Relaxed structures from a DFT study of the aqueous cleavage of the Si-Si bond of Si(SiH3)F2-SiH3 (a cluster model of silicon) by F⁻; no further explicit waters

They can include metastable forms and fragments. Learned potentials proposed many of the starting structures.

The reactants' complex (3 F, 6 H and 3 Si atoms, charge -1, singlet), relaxed in B3LYP-D4 in a continuum of water:
12
pbc="F F F"
F -2.477 0.128 0.218
Si -0.935 0.618 0.019
F -1.074 2.234 -0.151
Si -0.168 -0.262 -2.028
Si 0.222 0.204 2.029
F 3.098 -1.956 -0.069
H -1.095 0.164 -3.107
H 1.197 0.254 -2.297
H -0.143 -1.742 -1.934
H 1.597 0.75 1.914
H -0.499 0.87 3.144
H 0.276 -1.261 2.262

The products' complex (3 F, 6 H and 3 Si atoms, charge -1, singlet), relaxed in B3LYP-D4 in a continuum of water:
12
pbc="F F F"
F 1.945 0.709 0.894
Si 0.623 1.253 0.159
F -0.471 1.554 1.296
Si -0.091 0.162 -1.765
Si -0.515 -2.166 1.4
F 1.085 2.756 -0.241
H 0.835 -0.963 -2.027
H -1.476 -0.312 -1.549
H -0.056 1.114 -2.907
H 0.078 -1.02 0.55
H -0.046 -1.555 2.729
H -1.912 -1.532 1.462

An intermediate (3 F, 6 H and 3 Si atoms, charge -1, singlet), relaxed in B3LYP-D4 in a continuum of water:
12
pbc="F F F"
F 1.232 -2.016 0.255
Si 0.364 -0.608 0.071
F -0.303 -1.24 -1.425
Si 1.435 1.177 -1.034
Si -1.821 -0.555 0.955
F 1.058 -0.011 1.571
H 0.958 2.482 -0.491
H 1.233 1.225 -2.51
H 2.909 1.142 -0.796
H -2.562 -1.822 0.682
H -1.9 -0.308 2.423
H -2.603 0.533 0.297
